First-principles data

| Crystal | Case | Theory | Remark | Migration energy of the Ca–vacancy pair on Rh sites along [1̄01] [eV] | Migration energy of the Ca–vacancy pair on Rh sites along [12̄1] [eV] |
|---|---|---|---|---|---|
| calcium interfacial diffusion at the coincidence-lattice interface of Rh(111) against Al-terminated Al₂O₃(0001) in its α phase | matched at 3:1 surface cells, rotated by 30°, Al2O3 strained by -2.2% and -2.2% | PBEsol | the same calculation in r2SCAN missed its lab check; an idealized interface; the cell's two interfaces act on each other across the thin layer | 2.53 | 2.53 |